| Formula | Space group | Case | Theory | Remark | Result |
|---|---|---|---|---|---|
| ordered MgSe0.5S0.5 | R-3m | Mg-site vacancy (V_{Mg}) | the study of a defect in HSE06 (with r2SCAN+rVV10's lattice and size correction) | - | depth of the defect donor level from the conduction band edge (HSE06 hybrid functional) 2.39 eV |
| InAl2N3 | Cmc21 | vanadium at the Al position | the study of a defect in HSE06 (with r2SCAN's lattice and size correction) | - | depth of the defect donor level from the conduction band edge (HSE06 hybrid functional) 1.14 eV; HSE06-calculated depth ΔE of the deepest defect level from the closer of E_c and E_v 1.47 eV |
| CdInPS | R3m | Y on Cd's site | a hydrogen-like model (on r2SCAN+rVV10's band mass) | a hydrogen-like estimate | depth of the defect donor level from the conduction band edge (HSE06 hybrid functional) 0.01 eV; HSE06-calculated depth ΔE of the deepest defect level from the closer of E_c and E_v 0.01 eV |
| tetragonal LaVO4 | I41/amd | interstitial O | the study of a defect in HSE06 (in r2SCAN's lattice) | - | depth of the defect donor level from the conduction band edge (HSE06 hybrid functional) 3.67 eV; defect acceptor ionization energy E_A − E_V calculated with HSE06 3.57 eV; HSE06-calculated depth ΔE of the deepest defect level from the closer of E_c and E_v 1.09 eV |